Pd3Te, (110) film, about 14 Å thick, with Zr for the outermost Pd
functional: HSEsol
remark: doubtful: the cells may differ in a second way, such as a distortion that only some of them made, so their differences needn't come from the stated change
DOS near E_F (about ±0.2 eV): 0.373 states/eV per atom

GeI₂ [P-3m1], isolated sheet, 1 layer thick
functional: LDA
electron affinity: 3.84 eV

V2CS [R-3m], (11-20) surface, 9.1 Å film
functional: SG4
DOS near E_F (about ±0.2 eV): 0.846 states/eV per atom

Ta₂WMo₈ [C2/m]
functional: r2SCAN+SOC
DOS near E_F (about ±0.4 eV): 0.472 states/eV per atom

Ba2NiF6, (0001) film, about 9 Å thick (on the ordered crystal's own axes), with Ca for the outermost Ba
functional: PBEsol
electron affinity: 3.48 eV

Rb2UO4 [I4/mmm]
functional: HSE06
theoretical widest gap in the density of states around E_F: 3.806 eV
theoretical highest occupied to lowest unoccupied eigenvalue gap: 3.806 eV

YScPd [Pnma]
functional: HSE06
remark: doubtful: it includes the strain energy of another functional's geometry
ΔH_f: -0.76 eV/atom

SbSeCl [C2/m]
functional: HSE06+D3
theoretical lowest direct band-gap energy E_dir: 2.043 eV

RuCuAl₂ [Fm-3m]
functional: PBEsol
lowest optical phonon frequency at Γ (imaginary shown as negative): 155.6 cm⁻¹

Cs₄BeP₂(10-10) surface [R-3m], thickness t = 8.6 Å
functional: HSE06
E_surf: 0.27 J/m2

Rb₂PdO₂ [Immm]
functional: LDA
m_e*: 1.97 m_e

Ag₃Al [C2/m], gallium-for-aluminum substitution, 1 out of 8
functional: r2SCAN
DOS near E_F (about ±0.4 eV): 0.269 states/eV per atom